{"formula": "amorphous InGaZnO4 with an amorphous SiO2 overlayer", "case": "Si atom (bonded to 1 F at 1.57 Å and 3 O at 1.60 to 1.61 Å; bonded to the added F; 5.6 Å into the amorphous SiO2 from the other interface) at an O vacancy with added F (charge +1; 5.7 Å into the amorphous SiO2 from the interface) in a stack", "xc": "HSE06 ΔSCF", "remark": "atoms' shifts narrowly missed their lab check; one small model of the interface; the frozen core made Si's shifts 12% too large in test molecules", "Si 2p binding energy shift relative to the average inside the defect-free amorphous SiO2 [eV]": 0.39}
{"formula": "3C-SiC", "sg": "F-43m", "case": "P on Si's site next to a vacancy of C, 3C polytype, charge 0, spin 1/2, about Cs symmetry, nucleus: P with 3 C at 1.86 Å, part of the defect, 3.19 Å from the atom with the most spin", "xc": "DD-PBE0 on HSE06 geometries", "remark": "the isotropic part lacks core polarization", "isotropic hfcc a(³¹P) [MHz]": 17.4, "b(³¹P) (A∥ = a + 2b) [MHz]": 3.29}
{"formula": "amorphous InZnO_x (In/Zn = 2/1)", "case": "O atom (bonded to 2 In and 2 Zn; 3.50 Å from the defect) at interstitial H (charge -1; as H on metal; nearest metals Zn at 1.6 Å, Zn at 1.7 Å, In at 2.9 Å, In at 3.3 Å and Zn at 3.6 Å)", "xc": "r2SCAN", "remark": "such values missed their lab check; a learned potential made the glass; usually not the lowest form at this charge; includes a lasting rearrangement of the glass", "¹⁷O NMR quadrupolar coupling parameter C_Q [MHz]": 1.47, "EFG asymmetry parameter η": 0.47}
{"formula": "monoclinic HfO2", "case": "W atom occupying a Hf lattice site neighboring a Sn atom occupying a Hf lattice site, charge 0, spin 1, about C1 symmetry, nucleus: Hf with 7 O at 2.04 to 2.25 Å, 3.41 Å from the atom with the most spin", "xc": "r2SCAN on HSE06 geometries", "integrated spin magnetization in the atom's Voronoi volume [electrons]": 0.004}
{"formula": "transition state for conversion of GeH(NH2)3 and NH3 into Ge(NH2)4 and H2 by homogeneous vapor-phase protonolysis", "case": "on the S = 0 spin surface", "xc": "ωB97X-D3(BJ)", "H–H bond-forming distance [angstrom]": 1.19, "Mayer BO (H-H, forming)": 0.47}
{"formula": "Pca2_1 ZrO2 (101) slab in vacuum (8 cation layers)", "case": "polar axis along c, 1 HF adsorbed on each surface per 37 Å² cell", "xc": "r2SCAN+rVV10", "remark": "not checked against measurements; it may have no barrier to the lower form; only metastable", "mean metal–ligand bond distance ⟨d⟩ in metal layer 1 numbered from the positive polar face [angstrom]": 2.089, "mean metal–ligand bond distance ⟨d⟩ in metal layer 2 numbered from the positive polar face [angstrom]": 2.125, "mean metal–ligand bond distance ⟨d⟩ in metal layer 3 numbered from the positive polar face [angstrom]": 2.140, "mean metal–ligand bond distance ⟨d⟩ in metal layer 4 numbered from the positive polar face [angstrom]": 2.132, "mean metal–ligand bond distance ⟨d⟩ in metal layer 5 numbered from the positive polar face [angstrom]": 2.135, "mean metal–ligand bond distance ⟨d⟩ in metal layer 6 numbered from the positive polar face [angstrom]": 2.137}
{"formula": "Si(111)-H (one H per top Si atom) with Br substituted for H at 5.2 nm⁻²", "case": "one impact of a neutral 25 eV Ar atom, impinging normally, impact parameters 0.73 Å (Br, 2.2 Å above the top) and 0.72 Å (Si, at the top), slab 0 K", "xc": "r2SCAN molecular dynamics", "remark": "not checked against measurements; one trajectory, not a mean", "count of broken slab bonds among the remaining atoms after relaxation": 3, "number of bonds formed anew between the slab's remaining atoms, relaxed structure": 3}
{"formula": "homogeneous gas-phase protolytic reaction between VOCl3 and CH3OH producing VO(CH3O)Cl2 and HCl", "xc": "ωB97X-D3(BJ)", "V–O internuclear separation for the new bond in the first-listed product [angstrom]": 1.71, "Mayer's bond order for the new vanadium-oxygen bond in the first-listed product": 1.15, "first product's Hirshfeld charge on vanadium [e]": 0.51, "r(H–Cl) for the bond formed in the second product [angstrom]": 1.28, "Mayer bond order of the second product's new hydrogen–chlorine bond": 0.99}
{"formula": "clean (111) surface of rhodium", "case": "band of the antisymmetric Co-C stretch of CH bonded to two C and Co (2 modes per cell) at the reacting site after the step CoCp(CO)2 → Co(C5H5)(CO)* + CO*, 1.0 nm² supercell", "xc": "PBEsol", "remark": "not checked against measurements; the product may have lower forms", "IR intensity per cell with the field normal to the surface [km/mol]": 0.2}
{"formula": "amorphous GaZnO_x (Ga/Zn = 2/1)", "case": "O atom (bonded to 1 Ga and 2 Zn at 1.83 to 2.00 Å), defect-free, melt-quenched sample 4", "xc": "HSE06 on r2SCAN geometries", "remark": "such values missed their lab check; a learned potential made the glass", "¹⁷O NMR quadrupolar coupling parameter C_Q [MHz]": -3.68}
{"formula": "a shorted capacitor of wurtzite Al0.67Sc0.33N (0001) between Ti-ended TiN(111) electrodes", "case": "8 cation planes thick, ordered alloy with zigzag chains of the rarer cation, rock-salt TiN strained to fit the film, abrupt single-domain model, with W in place of the metal of the electrode's first plane at its top interface, at the top electrode", "xc": "PBEsol with a finer k-mesh on r2SCAN+rVV10 geometries", "remark": "the same calculation in r2SCAN+rVV10 missed its lab check; the electrode is strained by up to 5.6%; an electrode reconstructed; includes any change in the interface's bonding", "change in the interfacial barrier E_C − E_F on ferroelectric switching (P away from minus toward the electrode) [eV]": -0.63}
{"formula": "monolayer of WS2", "case": "one impact of a neutral 35 eV Ar atom, incident along the normal, aimed at a point 0.1 Å from the highest atom, which is S, on a line that passes 0.10 Å from S at the top and 1.73 Å from W 1.6 Å below the top, slab at 0 K", "xc": "r2SCAN+rVV10 on r2SCAN geometries", "remark": "not checked against measurements; one trajectory, not a mean", "E(relaxed slab) + E(departed species at rest) − E(initial slab) − E(free projectile) [eV]": 12.15}
{"formula": "amorphous InZnO_x (In/Zn = 1/5)", "case": "O atom (of a hydroxyl; neighbours Zn at 2.04 Å (which has 4 O), Zn at 2.13 Å (4 O), Zn at 2.17 Å (5 O); H at 0.975 Å; 0.97 Å from the defect) at interstitial H (charge +1; as a hydroxyl; nearest metals Zn at 2.4 Å, Zn at 2.4 Å, Zn at 2.5 Å, Zn at 2.8 Å and Zn at 2.8 Å)", "xc": "r2SCAN with a full core hole", "remark": "such values missed their lab check; a learned potential made the glass", "O K-edge XAS onset shift vs. the same atom in the defect-free structure [eV]": 1.85, "O K-edge XAS centroid shift vs. the same atom in the defect-free structure [eV]": 0.57}
{"formula": "cubic Y2O3", "sg": "Ia-3", "case": "Ca on Y's site next to N on O's site, charge -1, spin 1/2, on the Y site with 6 O at a mean 2.28 Å, about C1 symmetry, nucleus: N with 3 Y at 2.27 to 2.34 Å and 1 Ca at 2.51 Å, part of the defect and with the most spin", "xc": "HSE06", "local p-channel spin population (PAW-sphere projection) [electrons]": 0.521}
{"formula": "cubic ZnSe", "case": "F atom occupying a Se lattice site, 1E20 defects/cm3 of charge +1, F relaxes away from the ideal site, phonon scattering by carriers not included", "xc": "PBEsol (partly with r2SCAN force constants) + T-matrix and Boltzmann transport", "remark": "the same calculation in r2SCAN missed its lab check on dopants that give free carriers; the defect's scattering is probably a little low; rough, as a distortion around the defect is nearly unstable", "phonon thermal conductivity k_ph at 300 K for a Casimir length of 20 nm [W m-1 K-1]": 2.82, "phonon thermal conductivity k_ph at 300 K for a Casimir length of 100 nm [W m-1 K-1]": 4.38, "phonon thermal conductivity k_ph at 300 K for a Casimir length of 1000 nm [W m-1 K-1]": 6.18}
{"formula": "metathesis reaction WO2Cl2 + Al(C2H5)3 → WO2(C2H5)Cl + Al(C2H5)2Cl in the gas phase", "xc": "r2SCAN-D4//ωB97X-D3(BJ)", "remark": "not checked against measurements", "Δ_rH(298 K) [kJ mol⁻¹]": -63.6}